First-principles data

Task: estimate the AM05 result for ordered PdTe$_{0.5}$Se$_{0.5}$S (P1, No. 1) (ordered P1 structure with 67% unlike-atom pairs) (remark: doubtful: it includes the strain energy of another functional's geometry).
Answer: configurational energy (P21 ordering taken as zero) -8.372 meV per atom

Task: estimate the DFT-r2SCAN result for Al$_{2}$PtCo (R3, No. 146) (remark: doubtful: it includes the strain energy of another functional's geometry).
Answer: configurational energy (P21 ordering taken as zero) 50.56 meV per atom